Calculated properties

| crystal | space group | functional | result |
|---|---|---|---|
| tetragonal Ge2 Mg1 Y2 | P4/mbm, #127 | r2SCAN meta-GGA | product of λ and the phonons' mean square energy in r2SCAN, with any correction for spin-orbit coupling 74 meV²; logarithmic mean energy of the phonons that couple 18.3 meV |
| rhombohedral Ir2 Pd1 Sc4 | R-3m, #166 | r²SCAN, quasi-harmonic to first order | mean linear thermal expansion at 300 K by r2SCAN 9.3 10⁻⁶/K; mean linear thermal expansion from 300 to 1000 K by r2SCAN 9.8 10⁻⁶/K; mean Grüneisen parameter at 300 K by r2SCAN 1.67; thermal pressure coefficient at 300 K by r2SCAN 3.51 MPa/K |